Computed values

Q: What does r2SCAN+rVV10 give for Br5 In1 Pb2 [No. 14]?
A: The mean atoms-in-molecules (AIM) basin volume for Pb is 24.3 Å^3, the mean atoms-in-molecules (AIM) basin volume for In is 29.8 Å^3 and the mean atoms-in-molecules (AIM) basin volume for Br is 33.9 Å^3.

Task: estimate the DFT-r2SCAN result for Al2 Cr1 Ir2 Pd1 Ti2 [No. 115].
Answer: interband part of Im ε(ω) at a photon energy of 3 eV 18 and interband part of Im ε(ω) at a photon energy of 5 eV 12